Computed values

We ran PBE0-D3(BJ) on r²SCAN+rVV10 geometries on one Kr atom in amorphous SiOCN with 11% H (modelled as Si40O40N18C10H14) (at one cell's bottleneck, in a ring of 9 Si, 6 N and 3 O atoms, centred 1.64 Å from the nearest atom of the undisturbed glass, closest contact Kr to H 2.42 Å) (remark: not checked against measurements; the glass is a bond-switching model) and found that its barrier to permeation (highest point of the easiest path through the glass, relative to the free gas) is 1.41 eV and its barrier to diffusion (highest point of the easiest path through the glass, relative to the lowest site) is 1.76 eV.

When the CH2C(N)NH2 adsorbate on the Ni/Si-terminated NiSi(111) facet is calculated with rev-vdW-DF2, the net Bader charge on the adsorbate is -1.30 e, the work function change on adsorption (one adsorbate per 1.16 nm²) is -0.78 eV and the highest harmonic wavenumber of the adsorbate is 3579 cm-1.